Calculated properties

Crystal & Symmetry & Case & Method & Remark & Result \\
\hline
Ti3Rh2In3 & #189 & - & r²SCAN & - & lattice constant a 7.284 Å; lattice constant c 3.063 Å \\
rutile-phase TiO2 containing 2 Dy in place of Ti and 1 vacant O site per 8 formula units & - & lowest-energy configuration found, zero stress, space group Imm2, ideal rutile axes a ≤ b & r²SCAN+rVV10 & this method missed its lab check; undoped rutile TiO2 comes out much too soft & soft-mode frequency along a 70 cm-1; soft-mode frequency along b 70 cm-1; soft-mode frequency along c 113 cm-1; soft-mode share of the ionic permittivity along a 0.12; soft-mode share of the ionic permittivity along b 0.12; soft-mode share of the ionic permittivity along c 0.28 \\
low-density non-crystalline InGaZnO4 (mass density 5.24 g/cm³) & - & O atom (neighbours Ga at 1.84 Å (which has 4 O), Zn at 1.89 Å (4 O), In at 2.20 Å (5 O)), defect-free, melt-quenched sample 4, broadened by 1 eV, energy scale aligned to the experimental peak of ZnO & r²SCAN with a full core hole & such values missed their lab check; a learned potential made the glass & onset of the O K-edge absorption (where the cross-section reaches 0.25 Mb) 531.68 eV; centroid of the O K-edge absorption (over 528 to 548 eV) 538.35 eV; peak energy of the O K-edge absorption (1st of 3 peaks) 534.0 eV; peak energy of the O K-edge absorption (2nd of 3 peaks) 537.1 eV; peak energy of the O K-edge absorption (3rd of 3 peaks) 541.0 eV \\
one K atom on an ideal, vacancy-free GaSe ML membrane (freestanding) & - & adsorption site, 64-atom periodic sheet & HSE06+rVV10 on r²SCAN+rVV10 geometries & the spin state depends on the k-mesh & highest filled level relative to the vacuum (on the atom's side) -2.55 eV; lowest empty level relative to the vacuum (on the atom's side) -2.37 eV \\